the reaction CH3C(N)NH2* → CH3C(N)NH* + H* on Co(0001) / rev-vdW-DF2 (remark: not checked against measurements) / ΔE_rxn (species adsorbed separately): -0.11 eV
zinc-blende Si₀.₅Ge₀.₅ in F-43m, selenium incorporated on the silicon sublattice (Se_Si), an ordered alloy, in its lowest form at each charge / HSE (remark: not checked against measurements) / V_rel (q = +2, E_F = VBM): 9.5 Å³ / ΔV_rel (q = +2, E_F = E_C): 3.9 Å³ / formation energy shift per percent of tensile biaxial (001) strain, q = +2, at E_F = E_V: -66 meV/% / rate of change of formation energy with axial tensile strain, stress applied along [110] only, charge +2, electron chemical potential at the valence band maximum: -31 meV/%
pyridine adsorbed on bare β-Si3N4(0001), coverage 0.67 per nm², intact / r²SCAN+rVV10 (remark: the surface is metastable, as it has a lower form) / shortest bond from adsorbate C to surface Si: 1.86 angstrom / shortest bond from adsorbate N to surface Si: 1.75 angstrom / shortest bond from adsorbate C to surface N: 1.48 angstrom / maximum change in C–C bond length upon adsorption: 0.227 angstrom / largest C-N bond length change upon adsorption: 0.144 angstrom / largest C-H bond length change upon adsorption: 0.021 angstrom
gas-phase dissociative electron attachment e⁻ + NbMe → Nb + CH3⁻ / CCSD(T)//ωB97X-D3(BJ) (remark: not checked against measurements) / 0 K thermochemical limit for the reaction: 2.48 eV
Cu(hfac)(vtms) adsorbed on Al-terminated θ-CuAl2(001) precovered with 5.5 CH3 per nm², 1.83 nm² cell, hfac: hexafluoroacetylacetonate, vtms: vinyltrimethylsilane, SiC5H12 / optB88-vdW//rev-vdW-DF2 (remark: the same calculation in rev-vdW-DF2 missed its lab check on clean surfaces; the surface itself rearranges; the layer rearranges into a higher form than its reference, and a lower one may exist; it may split as it lands) / surface binding energy of the adsorbate, E_b (negative if bound): -2.58 eV / ΔΔE_ads vs. clean surface (positive = weaker binding): 1.10 eV
hydrogenated amorphous silicon carbonitride (SiCN:H) with 21% H (modelled as Si46N32C26H28), reaction Si-C + NH3 → Si-NH2 + H-C of one molecule with one Si-C bond, at one 1.96 Å bond picked for a low transition state, with the attacked Si bonded to 1 H and 3 C, and the leaving C to 4 Si at angles of 87°, 99° and 117° to the bond / r²SCAN+rVV10 (remark: the glass is a bond-switching model; other bonds change too; this glass's gap and easiest reactions may be those of defects; the highest of 2 saddles; rough, as the saddle's unstable mode wasn't resolved) / zero-point energy (ZPE) contribution to the transition state energy, referenced to the isolated molecule and the empty glass: 0.13 eV
Ir(111) with one fcc-bound O atom per four top-layer Ir atoms (2×2 periodicity), C atom (bonded to H and 2 O) of intact adsorbed HCOOH, coverage 0.98 per nm² / r²SCAN+rVV10 / r(C-H): 1.09 angstrom / minimum C–O bond length: 1.23 angstrom / largest bonded C–O distance: 1.29 angstrom / perpendicular height above the outermost heavy atom of the adsorbate-free substrate: 2.0 angstrom
regular In–O bond near the a-SiO₂/a-InGaZnO₄ interface (model 2), 0.4 Å into the amorphous SiO2 from interface 1, total charge 0, reaction: In-O + H2O → In-OH + H-O / r²SCAN+rVV10 (remark: one path at one site in one model; the bonds that change differ from those named; an end point may not be fully relaxed; the path dips below its end; not checked against measurements) / reverse barrier: 0.12 eV